Within r2SCAN+rVV10, the band of the antisymmetric C-H stretch of CH3 bonded to Si (2 modes per cell) at the reacting site after the step SiH3CH3(g) → SiH2CH3* + H* (at the two atoms of one dimer (bare Si and bare Ge)) on bare Si(001)-2×1 (cell area 2.4 nm²) (remark: the product may have lower forms) is found to have a harmonic wavenumber of the band's lowest mode of 3094 cm-1 and a harmonic wavenumber of the band's highest mode of 3103 cm-1.
The band of the antisymmetric deformation of CH3 bonded to N (4 modes per cell) at the reacting site before the step O-H* + O-SiMe2(NMe2)* → (O)2SiMe2* + HNMe2 (earlier: SiMe2(NMe2)2 binds at O-H and loses NMe2 as HNMe2) on OH-terminated amorphous SiO₂ (4.1 OH nm⁻²) (cell area 1.5 nm²) was studied in r2SCAN+rVV10 (remark: such values missed their lab check in r2SCAN+rVV10; one small patch, and a learned potential made the glass), where its harmonic wavenumber of the band's lowest mode equals 1473 cm-1 and its harmonic wavenumber of the band's highest mode equals 1510 cm-1.
Within r2SCAN+rVV10, the band of the Si-H stretch of SiH2 bonded to two Ge (4 modes per cell) at the reacting site before the step H* + H* → H2(g) (with both atoms from the first of two neighbouring top atoms that aren't dimerised (SiH-H and SiH-H); each site atom also has an outer H) on H-covered Ge(001)-2×1, with its top layer of Si (cell area 2.6 nm²) is found to have a harmonic wavenumber of the band's lowest mode of 2155 cm-1, a harmonic wavenumber of the band's highest mode of 2202 cm-1, a harmonic wavenumber (as seen by a field normal to the surface) of 2185 cm-1 and a harmonic wavenumber (as seen by a field parallel to the surface) of 2167 cm-1.